We ran transition-state theory on ωB97M(2)//PBE0-D3(BJ) on the gas-phase reaction BaCp2 + H2O → BaCp(OH) + CpH (remark: not checked against measurements; the saddle lies below the separated products; the barrier from the reactants' complex may be much higher) and found that its log10 of the rate per molecule in s⁻¹ at a co-reactant partial pressure of 100 Pa and 200 °C is -0.7, its log10 of the rate per molecule in s⁻¹ at a co-reactant partial pressure of 100 Pa and 300 °C is -0.1 and its log10 of the rate per molecule in s⁻¹ at a co-reactant partial pressure of 100 Pa and 400 °C is 0.3.
We ran transition-state theory on PBE0-D3(BJ) on the gas-phase reaction SiH3Cl + HF → SiH3F + HCl (remark: not checked against measurements; the barrier from the reactants' complex may be much higher) and found that its log10 of the rate per molecule in s⁻¹ at a co-reactant partial pressure of 100 Pa and 200 °C is -7.5, its log10 of the rate per molecule in s⁻¹ at a co-reactant partial pressure of 100 Pa and 300 °C is -5.5 and its log10 of the rate per molecule in s⁻¹ at a co-reactant partial pressure of 100 Pa and 400 °C is -4.1.
When the gas-phase reaction Rh(EtCp)(C2H4)2 + NH3 → Rh(NH2)(C2H4)2 + EtCpH is calculated with transition-state theory on ωB97M-V//PBE0-D3(BJ) (remark: not checked against measurements; the saddle lies below the separated products; the barrier from the reactants' complex may be much higher), the log10 of the rate per molecule in s⁻¹ at a co-reactant partial pressure of 100 Pa and 200 °C is -16.5, the log10 of the rate per molecule in s⁻¹ at a co-reactant partial pressure of 100 Pa and 300 °C is -13.2 and the log10 of the rate per molecule in s⁻¹ at a co-reactant partial pressure of 100 Pa and 400 °C is -10.9.
When the gas-phase reaction AlHMe2 + H2O → AlHMe(OH) + CH4 is calculated with transition-state theory on ωB97M-V//PBE0-D3(BJ) (remark: not checked against measurements; the reactants first form a complex; the barrier from the reactants' complex may be much higher), the log10 of the rate per molecule in s⁻¹ at a co-reactant partial pressure of 100 Pa and 200 °C is 3.3, the log10 of the rate per molecule in s⁻¹ at a co-reactant partial pressure of 100 Pa and 300 °C is 3.2 and the log10 of the rate per molecule in s⁻¹ at a co-reactant partial pressure of 100 Pa and 400 °C is 3.1.
When the gas-phase reaction Co(MeCp)(CO)2 + H2 → CoH(CO)2 + MeCpH is calculated with transition-state theory on r²SCAN-D4//PBE0-D3(BJ) (remark: not checked against measurements; the saddle lies below the separated products; a ground state's spin is unsure; the products need a change of spin; oxidative addition wasn't searched), the log10 of the rate per molecule in s⁻¹ at a co-reactant partial pressure of 100 Pa and 200 °C is -17.4, the log10 of the rate per molecule in s⁻¹ at a co-reactant partial pressure of 100 Pa and 300 °C is -13.6 and the log10 of the rate per molecule in s⁻¹ at a co-reactant partial pressure of 100 Pa and 400 °C is -11.0.
When the gas-phase reaction Si(OtBu)4 + H2S → Si(OtBu)3(SH) + tBuOH is calculated with transition-state theory on ωB97M-V (remark: not checked against measurements; the barrier from the reactants' complex may be much higher), the log10 of the rate per molecule in s⁻¹ at a co-reactant partial pressure of 100 Pa and 200 °C is -17.0, the log10 of the rate per molecule in s⁻¹ at a co-reactant partial pressure of 100 Pa and 300 °C is -13.6 and the log10 of the rate per molecule in s⁻¹ at a co-reactant partial pressure of 100 Pa and 400 °C is -11.3.
We ran transition-state theory on PBE0-D3(BJ) on the gas-phase reaction BBr3 + H2S → BBr2(SH) + HBr (remark: not checked against measurements; the barrier from the reactants' complex may be much higher) and found that its log10 of the rate per molecule in s⁻¹ at a co-reactant partial pressure of 100 Pa and 200 °C is -2.8, its log10 of the rate per molecule in s⁻¹ at a co-reactant partial pressure of 100 Pa and 300 °C is -1.8 and its log10 of the rate per molecule in s⁻¹ at a co-reactant partial pressure of 100 Pa and 400 °C is -1.1.
When the gas-phase reaction CoCp(CO)2 + H2O → Co(OH)(CO)2 + CpH is calculated with transition-state theory on ωB97M-V//PBE0-D3(BJ) (remark: not checked against measurements; the products need a change of spin; the barrier from the reactants' complex may be much higher), the log10 of the rate per molecule in s⁻¹ at a co-reactant partial pressure of 100 Pa and 200 °C is -15.9, the log10 of the rate per molecule in s⁻¹ at a co-reactant partial pressure of 100 Pa and 300 °C is -12.7 and the log10 of the rate per molecule in s⁻¹ at a co-reactant partial pressure of 100 Pa and 400 °C is -10.4.
We ran transition-state theory on ωB97M-V//PBE0-D3(BJ) on the gas-phase reaction MoO2Br2 + H2 → MoO2HBr + HBr (remark: not checked against measurements) and found that its log10 of the rate per molecule in s⁻¹ at a co-reactant partial pressure of 100 Pa and 200 °C is -12.3, its log10 of the rate per molecule in s⁻¹ at a co-reactant partial pressure of 100 Pa and 300 °C is -9.4 and its log10 of the rate per molecule in s⁻¹ at a co-reactant partial pressure of 100 Pa and 400 °C is -7.4.
When the gas-phase reaction TaF5 + SiH4 → TaHF4 + SiH3F is calculated with transition-state theory on CCSD(T)//PBE0-D3(BJ) (remark: not checked against measurements), the log10 of the rate per molecule in s⁻¹ at a co-reactant partial pressure of 100 Pa and 200 °C is -5.2, the log10 of the rate per molecule in s⁻¹ at a co-reactant partial pressure of 100 Pa and 300 °C is -3.7 and the log10 of the rate per molecule in s⁻¹ at a co-reactant partial pressure of 100 Pa and 400 °C is -2.7.
When the gas-phase reaction TaMe5 + HF → TaMe4F + CH4 is calculated with transition-state theory on ωB97M-V//PBE0-D3(BJ) (remark: not checked against measurements; the reactants first form a complex; the barrier from the reactants' complex may be much higher), the log10 of the rate per molecule in s⁻¹ at a co-reactant partial pressure of 100 Pa and 200 °C is 3.7, the log10 of the rate per molecule in s⁻¹ at a co-reactant partial pressure of 100 Pa and 300 °C is 3.5 and the log10 of the rate per molecule in s⁻¹ at a co-reactant partial pressure of 100 Pa and 400 °C is 3.5.
We ran transition-state theory on PBE0-D3(BJ) on the gas-phase reaction CdMe2 + H2O → CdMe(OH) + CH4 (remark: not checked against measurements; the barrier from the reactants' complex may be much higher) and found that its log10 of the rate per molecule in s⁻¹ at a co-reactant partial pressure of 100 Pa and 200 °C is -4.8, its log10 of the rate per molecule in s⁻¹ at a co-reactant partial pressure of 100 Pa and 300 °C is -3.2 and its log10 of the rate per molecule in s⁻¹ at a co-reactant partial pressure of 100 Pa and 400 °C is -2.1.